Computed values

amorphous In-Ga-Zn oxide (In:Ga:Zn = 1:4:1), O atom (bonded to 1 In and 2 Ga; 3.44 Å from the defect) at an O vacancy (charge +2; the missing O was bonded to 2 Ga and 1 Zn; nearest metals Ga at 2.0 Å, Ga at 2.3 Å, Ga at 2.6 Å, Zn at 2.7 Å and In at 3.4 Å) by DFT (r2SCAN) (remark: such values missed their lab check; a learned potential made the glass; includes a lasting rearrangement of the glass) => electric quadrupole coupling constant C_Q of the O-17 nucleus 5.07 MHz, asymmetry parameter η of the electric field gradient tensor 0.44
low-density amorphous structure of InGaZnO4 at 5.53 grams per cubic centimetre, O atom (bonded to 3 Ga; 3.93 Å from the defect) at an O vacancy holding one H (charge -1; as H on metal; the missing O was bonded to 1 Ga and 2 Zn; nearest metals Zn at 1.2 Å, Zn at 1.8 Å, Ga at 1.9 Å, Zn at 3.3 Å and Ga at 3.8 Å) by HSE06 on r2SCAN geometries (remark: such values missed their lab check; a learned potential made the glass; it may ionize in a larger cell; metals trap two of the electrons, and in HSE06 such forms are almost never as stable as charge +1) => electric quadrupole coupling constant C_Q of the O-17 nucleus 4.25 MHz
a-InZnO (In:Zn = 5:1), O atom (bonded to 2 In and 1 Zn at 1.92 to 2.21 Å), quenched structure 6, no defects by DFT (r2SCAN) (remark: such values missed their lab check; a learned potential made the glass) => electric quadrupole coupling constant C_Q of the O-17 nucleus 2.03 MHz, asymmetry parameter η of the electric field gradient tensor 0.70
a-GaZnO (Ga:Zn = 1:1), O atom (bonded to 1 Ga and 2 Zn; 3.09 Å from the defect) at an O vacancy (charge +2; the missing O was bonded to 2 Ga and 1 Zn; nearest metals Ga at 2.0 Å, Ga at 2.1 Å, Zn at 2.5 Å, Ga at 3.3 Å and Ga at 3.4 Å) by DFT (r2SCAN) (remark: such values missed their lab check; a learned potential made the glass) => electric quadrupole coupling constant C_Q of the O-17 nucleus -2.59 MHz, asymmetry parameter η of the electric field gradient tensor 0.44
a-InGaO (In:Ga = 1:5), O atom (bonded to 3 Ga; 2.68 Å from the defect) (the lower in coupling of 2 such) at an O vacancy holding two H (charge 0; as two H on metals; the missing O was bonded to 3 Ga; nearest metals Ga at 1.9 Å, Ga at 2.0 Å, Ga at 2.1 Å, Ga at 3.7 Å and Ga at 3.9 Å) by DFT (r2SCAN) (remark: such values missed their lab check; a learned potential made the glass) => electric quadrupole coupling constant C_Q of the O-17 nucleus 3.67 MHz, asymmetry parameter η of the electric field gradient tensor 0.49
a-InGaO (In:Ga = 2:1), O atom (bonded to 2 In and 2 Ga; to 1 In and 2 Ga without the defect; 3.45 Å from the defect) at interstitial H (charge +1; as a hydroxyl; nearest metals In at 2.6 Å, In at 2.8 Å, In at 2.8 Å, Ga at 3.3 Å and In at 3.6 Å) by HSE06 on r2SCAN geometries (remark: such values missed their lab check; a learned potential made the glass) => electric quadrupole coupling constant C_Q of the O-17 nucleus 3.40 MHz
a-InZnO (In:Zn = 2:1), O atom (bonded to 4 In; 3.87 Å from the defect) at an O vacancy (charge 0; the missing O was bonded to 3 In; nearest metals In at 1.7 Å, In at 2.3 Å, In at 2.5 Å, In at 3.0 Å and In at 3.2 Å) by DFT (r2SCAN) (remark: such values missed their lab check; a learned potential made the glass; the structure isn't a minimum in HSE06) => electric quadrupole coupling constant C_Q of the O-17 nucleus 2.85 MHz, asymmetry parameter η of the electric field gradient tensor 0.24
a-InGaZnO (In:Ga:Zn = 5:1:6), O atom (bonded to 1 In and 3 Zn at 1.96 to 2.25 Å), quenched structure 5, no defects by DFT (r2SCAN) (remark: such values missed their lab check; a learned potential made the glass) => electric quadrupole coupling constant C_Q of the O-17 nucleus -2.81 MHz, asymmetry parameter η of the electric field gradient tensor 0.78
glassy Ga2O3, O atom (bonded to 3 Ga; 3.58 Å from the defect) at an O vacancy (charge +2; the missing O was bonded to 3 Ga; nearest metals Ga at 1.7 Å, Ga at 2.1 Å, Ga at 2.8 Å, Ga at 3.1 Å and Ga at 3.6 Å) by LAK on r2SCAN geometries (remark: such values missed their lab check; a learned potential made the glass; includes a lasting rearrangement of the glass) => electric quadrupole coupling constant C_Q of the O-17 nucleus 5.56 MHz
a-InGaZnO (In:Ga:Zn = 1:2:1), O atom (bonded to 3 In and 1 Ga; 3.10 Å from the defect) at an O vacancy holding one H (charge +1; as H on metal; the missing O was bonded to 1 In and 2 Ga; nearest metals Ga at 1.6 Å, Ga at 2.8 Å, In at 2.8 Å, In at 2.9 Å and Zn at 3.2 Å) by LAK on r2SCAN geometries (remark: such values missed their lab check; a learned potential made the glass; the sign means little, as η is near 1) => electric quadrupole coupling constant C_Q of the O-17 nucleus -3.02 MHz
amorphous In-Ga oxide (In:Ga = 1:1), O atom (bonded to 1 In and 2 Ga; 3.42 Å from the defect) at an O vacancy (charge +2; the missing O was bonded to 1 In and 2 Ga; nearest metals Ga at 2.2 Å, Ga at 2.3 Å, In at 2.5 Å, Ga at 2.8 Å and Ga at 3.6 Å) by LAK on r2SCAN geometries (remark: such values missed their lab check; a learned potential made the glass) => electric quadrupole coupling constant C_Q of the O-17 nucleus 5.39 MHz
a-GaZnO (Ga:Zn = 5:1), O atom (bonded to 2 Ga and 1 Zn; 2.37 Å from the defect) at an O vacancy (charge +2; the missing O was bonded to 3 Ga; nearest metals Ga at 1.8 Å, Ga at 2.4 Å, Ga at 2.6 Å, Ga at 2.9 Å and Ga at 3.3 Å) by DFT (r2SCAN) (remark: such values missed their lab check; a learned potential made the glass; includes a lasting rearrangement of the glass) => electric quadrupole coupling constant C_Q of the O-17 nucleus 5.94 MHz, asymmetry parameter η of the electric field gradient tensor 0.77
amorphous In-Ga oxide (In:Ga = 3:1), O atom (bonded to 4 In; 3.04 Å from the defect) at an O vacancy holding one H (charge +1; as H on metal; the missing O was bonded to 4 In; nearest metals In at 1.9 Å, In at 2.3 Å, In at 2.6 Å, In at 2.8 Å and In at 3.3 Å) by DFT (r2SCAN) (remark: such values missed their lab check; a learned potential made the glass) => electric quadrupole coupling constant C_Q of the O-17 nucleus 2.44 MHz, asymmetry parameter η of the electric field gradient tensor 0.67
amorphous In-Ga-Zn oxide (In:Ga:Zn = 3:2:1), O atom (bonded to 2 In and 1 Ga at 1.85 to 2.15 Å), defect-free, quenched sample 6 by DFT (r2SCAN) (remark: such values missed their lab check; a learned potential made the glass) => electric quadrupole coupling constant C_Q of the O-17 nucleus 5.33 MHz, asymmetry parameter η of the electric field gradient tensor 0.22
a-InZnO (In:Zn = 1:2), O atom (bonded to 2 In and 2 Zn at 1.99 to 2.26 Å), quenched structure 5, no defects by HSE06 on r2SCAN geometries (remark: such values missed their lab check; a learned potential made the glass) => electric quadrupole coupling constant C_Q of the O-17 nucleus -1.61 MHz
amorphous In-Zn oxide (In:Zn = 1:3), O atom (bonded to 1 In and 3 Zn; 2.88 Å from the defect) at interstitial H (charge -1; as H on metal; nearest metals Zn at 1.6 Å, In at 1.9 Å, Zn at 2.7 Å, Zn at 3.0 Å and Zn at 3.1 Å) by LAK on r2SCAN geometries (remark: such values missed their lab check; a learned potential made the glass; usually not the lowest form at this charge) => electric quadrupole coupling constant C_Q of the O-17 nucleus 2.08 MHz